Computed values

When YWO₄Br [#2] is calculated with HSE06, the calculated band gap is 3.86 eV.
We ran r2SCAN on La₃MgN [#221] and found that its net magnetic moment μ is 0.00 μB/atom.
We ran B3LYP on Mg26PdSe27 [Fm-3m] and found that its formation energy per atom is -1.40 eV/atom.
We ran r2SCAN on Y₁₂Cu₅In [#71] and found that its crystal density is 5.32 g/cm3, its decomposition energy ΔE_d (compound minus competing phases) is 10 meV per atom, its E_coh is 4.18 eV/atom and its density of states at the Fermi level is 0.76 per eV per atom.
When the (10-13) surface of NdPdAs [P63/mmc] is calculated with r2SCAN, the work function is 2.67 eV.
When Ni₂NbBO₆ [#62] is calculated with HSE06, the calculated lowest direct bandgap is 4.51 eV, the crystal density is 5.41 g/cm3 and the decomposition energy ΔE_d (compound minus competing phases) is -17 meV per atom.
When a (3 1 1̄) slab of Cs₁₂BiHg₁₂Sb₁₁Se₃₆ [#8] is calculated with r2SCAN (remark: perhaps lowered by a distortion), the surface energy γ is 0.23 J/m^2.
We ran HSE06 on Ba₅Ga₄Se₁₀ [#42] and found that its calculated lowest direct bandgap is 2.85 eV and its calculated SOC-corrected band gap is 2.81 eV.